First-principles data

| Crystal | System | Functional | Remark | Result |
|---|---|---|---|---|
| amorphous InGaZnO4 | O atom (bonded to 2 In, 1 Ga and 1 Zn; 3.08 Å from the defect) at an O vacancy (charge +2; the missing O was bonded to 1 Ga and 3 Zn; nearest metals Zn at 2.1 Å, Zn at 2.6 Å, Zn at 2.7 Å, Ga at 2.9 Å and In at 3.5 Å) | LAK on r2SCAN geometries | such values missed their lab check; a learned potential made the glass | NQCC C_Q for ¹⁷O -2.79 MHz |
| amorphous In-Zn oxide (In:Zn = 1:3) | O atom (bonded to 1 In and 3 Zn; 3.92 Å from the defect) at interstitial H (charge -1; as H on metal; nearest metals Zn at 1.7 Å, Zn at 1.7 Å, In at 2.6 Å, Zn at 2.8 Å and Zn at 3.0 Å) | LAK on r2SCAN geometries | such values missed their lab check; a learned potential made the glass; usually not the lowest form at this charge; includes a lasting rearrangement of the glass | NQCC C_Q for ¹⁷O 2.81 MHz |
| amorphous phase of In-Ga-Zn-O with 1:3:2 cation stoichiometry | O atom (bonded to 2 In, 1 Ga and 1 Zn at 1.99 to 2.18 Å), undefected host, quenched structure no. 3 | r2SCAN with semicore states | such values missed their lab check; a learned potential made the glass | NQCC C_Q for ¹⁷O -2.51 MHz |
| amorphous phase of In-Ga-Zn-O with 10:1:1 cation stoichiometry | O atom (bonded to 4 In; 2.50 Å from the defect) at an O vacancy (charge +2; the missing O was bonded to 4 In; nearest metals In at 2.1 Å, In at 2.3 Å, In at 2.7 Å, In at 2.9 Å and In at 3.2 Å) | LAK on r2SCAN geometries | such values missed their lab check; a learned potential made the glass | NQCC C_Q for ¹⁷O -1.39 MHz |
| amorphous phase of In-Ga-Zn-O with 1:1:2 cation stoichiometry | O atom (bonded to 1 Ga and 2 Zn; 3.34 Å from the defect) at an O vacancy holding two H (charge +2; as one H on metal and a hydroxyl; the missing O was bonded to 2 In and 2 Zn; nearest metals Zn at 1.8 Å, In at 2.1 Å, In at 2.4 Å, Zn at 3.0 Å and Ga at 3.4 Å) | HSE06 on r2SCAN geometries | such values missed their lab check; a learned potential made the glass | NQCC C_Q for ¹⁷O 4.18 MHz |
| amorphous phase of In-Ga-Zn-O with 2:1:2 cation stoichiometry | O atom (bonded to 3 In; 1.67 Å from the defect) at interstitial H (charge -1; as a hydroxyl; nearest metals In at 2.6 Å, Zn at 2.7 Å, In at 2.7 Å, In at 2.7 Å and In at 2.8 Å) | r²SCAN | such values missed their lab check; a learned potential made the glass; it may ionize in a larger cell; metals trap two of the electrons, and in HSE06 such forms are almost never as stable as charge +1; includes a lasting rearrangement of the glass | NQCC C_Q for ¹⁷O 4.39 MHz; asymmetry parameter η of the electric field gradient tensor 0.89 |
| amorphous phase of In-Ga-Zn-O with 3:1:1 cation stoichiometry | O atom (bonded to 2 In and 1 Zn; 2.52 Å from the defect) at interstitial H (charge -1; as H on metal; nearest metals Zn at 1.7 Å, In at 1.9 Å, Zn at 2.3 Å, In at 2.7 Å and In at 3.3 Å) | LAK on r2SCAN geometries | such values missed their lab check; a learned potential made the glass; usually not the lowest form at this charge; includes a lasting rearrangement of the glass | NQCC C_Q for ¹⁷O 3.43 MHz |
| amorphous phase of In-Ga-Zn-O with 2:1:3 cation stoichiometry | O atom (bonded to 1 In and 3 Zn at 1.95 to 2.19 Å), undefected host, quenched structure no. 2 | HSE06 on r2SCAN geometries | such values missed their lab check; a learned potential made the glass | NQCC C_Q for ¹⁷O -1.25 MHz |
| amorphous phase of In-Ga-Zn-O with 1:4:1 cation stoichiometry | O atom (bonded to 3 Ga and 1 Zn at 1.89 to 2.29 Å), undefected host, quenched structure no. 1 | LAK on r2SCAN geometries | such values missed their lab check; a learned potential made the glass | NQCC C_Q for ¹⁷O -4.11 MHz |
| amorphous phase of In-Ga-Zn-O with 4:2:3 cation stoichiometry | O atom (bonded to 2 In and 1 Zn; 3.75 Å from the defect) at an O vacancy holding one H (charge -1; as H on metal; the missing O was bonded to 1 In, 1 Ga and 2 Zn; nearest metals In at 1.4 Å, In at 2.1 Å, In at 2.1 Å, Zn at 3.0 Å and Ga at 3.4 Å) | r²SCAN | such values missed their lab check; a learned potential made the glass; metals trap two of the electrons, and in HSE06 such forms are almost never as stable as charge +1 | NQCC C_Q for ¹⁷O 5.34 MHz; asymmetry parameter η of the electric field gradient tensor 0.57 |
| amorphous In-Ga-Zn oxide (In:Ga:Zn = 1:2:1) | O atom (bonded to 2 In, 1 Ga and 1 Zn; 3.43 Å from the defect) at interstitial H (charge +1; as a hydroxyl; nearest metals Ga at 2.5 Å, Ga at 2.5 Å, In at 2.6 Å, Ga at 2.9 Å and Ga at 3.3 Å) | HSE06 on r2SCAN geometries | such values missed their lab check; a learned potential made the glass | NQCC C_Q for ¹⁷O 2.69 MHz |
| amorphous In-Ga-Zn oxide (In:Ga:Zn = 2:2:1) | O atom (bonded to 2 In, 1 Ga and 1 Zn at 1.86 to 2.50 Å), defect-free, quenched sample 8 | r2SCAN with semicore states | such values missed their lab check; a learned potential made the glass | NQCC C_Q for ¹⁷O 5.84 MHz |
| amorphous indium-gallium oxide (1:2 In:Ga) | O atom (bonded to 1 In and 2 Ga; 2.90 Å from the defect) at an O vacancy (charge 0; the missing O was bonded to 2 In and 2 Ga; nearest metals Ga at 1.8 Å, In at 1.8 Å, Ga at 2.2 Å, In at 2.8 Å and Ga at 3.5 Å) | HSE06 on r2SCAN geometries | such values missed their lab check; a learned potential made the glass; includes a lasting rearrangement of the glass | NQCC C_Q for ¹⁷O 5.48 MHz |
| amorphous phase of In-Ga-Zn-O with 5:1:6 cation stoichiometry | O atom (bonded to 2 In and 1 Zn; 2.70 Å from the defect) at interstitial H (charge +1; as a hydroxyl; nearest metals In at 2.6 Å, In at 2.6 Å, In at 2.7 Å, In at 2.8 Å and Zn at 3.5 Å) | HSE06 on r2SCAN geometries | such values missed their lab check; a learned potential made the glass; includes a lasting rearrangement of the glass | NQCC C_Q for ¹⁷O 5.36 MHz |
| amorphous Ga2O3 | O atom (bonded to 3 Ga; 2.81 Å from the defect) (the higher in coupling of 2 such) at interstitial H (charge -1; as H on metal; nearest metals Ga at 1.6 Å, Ga at 2.2 Å, Ga at 2.5 Å, Ga at 2.6 Å and Ga at 3.2 Å) | r²SCAN | such values missed their lab check; a learned potential made the glass; usually not the lowest form at this charge; includes a lasting rearrangement of the glass | NQCC C_Q for ¹⁷O 6.07 MHz; asymmetry parameter η of the electric field gradient tensor 0.52 |
| amorphous indium-zinc oxide (1:5 In:Zn) | O atom (neighbours Zn at 1.91 Å (which has 3 O), Zn at 2.01 Å (3 O), In at 2.18 Å (5 O), In at 2.26 Å (5 O); 2.08 Å from the defect) at an O vacancy holding one H (charge -1; as H on metal; the missing O was bonded to 1 In and 3 Zn; nearest metals Zn at 1.8 Å, Zn at 2.2 Å, In at 2.3 Å, Zn at 2.5 Å and Zn at 3.1 Å) | LAK on r2SCAN geometries | such values missed their lab check; a learned potential made the glass; it may ionize in a larger cell; metals trap two of the electrons, and in HSE06 such forms are almost never as stable as charge +1 | NQCC C_Q for ¹⁷O 2.27 MHz; asymmetry parameter η of the electric field gradient tensor 0.41 |
| amorphous In-Ga-Zn oxide (In:Ga:Zn = 2:1:1) | O atom (bonded to 1 In, 1 Ga and 1 Zn; 2.53 Å from the defect) at interstitial H (charge -1; as a hydroxyl; nearest metals Ga at 2.5 Å, Ga at 2.6 Å, In at 2.8 Å, Ga at 3.1 Å and Ga at 3.1 Å) | HSE06 on r2SCAN geometries | such values missed their lab check; a learned potential made the glass; it may ionize in a larger cell; metals trap two of the electrons, and in HSE06 such forms are almost never as stable as charge +1; includes a lasting rearrangement of the glass | NQCC C_Q for ¹⁷O 5.02 MHz |
| amorphous Ga-Zn oxide (Ga:Zn = 1:2) | O atom (bonded to 1 Ga and 3 Zn; 2.61 Å from the defect) at an O vacancy holding one H (charge +1; as H on metal; the missing O was bonded to 1 Ga and 3 Zn; nearest metals Ga at 1.8 Å, Zn at 1.9 Å, Zn at 2.4 Å, Zn at 3.0 Å and Zn at 3.2 Å) | HSE06 on r2SCAN geometries | such values missed their lab check; a learned potential made the glass | NQCC C_Q for ¹⁷O -2.49 MHz |
| amorphous In-Ga-Zn oxide (In:Ga:Zn = 5:1:3) | O atom (bonded to 1 In, 1 Ga and 1 Zn; 3.23 Å from the defect) at interstitial H (charge +1; as a hydroxyl; nearest metals Ga at 2.4 Å, Zn at 2.5 Å, Zn at 2.6 Å, Zn at 3.1 Å and Ga at 3.2 Å) | HSE06 on r2SCAN geometries | such values missed their lab check; a learned potential made the glass; includes a lasting rearrangement of the glass | NQCC C_Q for ¹⁷O 5.78 MHz |
| amorphous indium-zinc oxide (1:2 In:Zn) | O atom (bonded to 2 In and 2 Zn; 2.84 Å from the defect) at interstitial H (charge +1; as a hydroxyl; nearest metals Zn at 2.5 Å, Zn at 2.6 Å, In at 2.6 Å, In at 2.6 Å and Zn at 2.8 Å) | HSE06 on r2SCAN geometries | such values missed their lab check; a learned potential made the glass | NQCC C_Q for ¹⁷O 2.78 MHz |
| amorphous Ga-Zn oxide (Ga:Zn = 5:1) | O atom (bonded to 3 Ga; 2.76 Å from the defect) at an O vacancy (charge 0; the missing O was bonded to 3 Ga; nearest metals Ga at 1.5 Å, Ga at 1.6 Å, Ga at 2.2 Å, Ga at 3.4 Å and Ga at 3.7 Å) | HSE06 on r2SCAN geometries | such values missed their lab check; a learned potential made the glass | NQCC C_Q for ¹⁷O 5.99 MHz |
| amorphous indium-zinc oxide (1:1 In:Zn) | O atom (bonded to 2 In and 2 Zn; 2.65 Å from the defect) at interstitial H (charge -1; as a hydroxyl; nearest metals In at 2.6 Å, Zn at 2.6 Å, In at 2.6 Å, Zn at 2.7 Å and In at 2.9 Å) | r²SCAN | such values missed their lab check; a learned potential made the glass; it may ionize in a larger cell; metals trap two of the electrons, and in HSE06 such forms are almost never as stable as charge +1 | NQCC C_Q for ¹⁷O 2.53 MHz; asymmetry parameter η of the electric field gradient tensor 0.34 |
| amorphous phase of In-Ga-Zn-O with 4:1:1 cation stoichiometry | O atom (bonded to 2 In and 1 Ga; 3.84 Å from the defect) at interstitial H (charge -1; as H on metal; nearest metals Zn at 1.6 Å, In at 1.8 Å, In at 3.0 Å, Ga at 3.2 Å and In at 3.2 Å) | HSE06 on r2SCAN geometries | such values missed their lab check; a learned potential made the glass; usually not the lowest form at this charge | NQCC C_Q for ¹⁷O 3.65 MHz |
| amorphous gallium-zinc oxide (2:1 Ga:Zn) | O atom (bonded to 2 Ga and 1 Zn at 1.81 to 1.93 Å), undefected host, quenched structure no. 1 | r2SCAN with semicore states | such values missed their lab check; a learned potential made the glass | NQCC C_Q for ¹⁷O 5.26 MHz |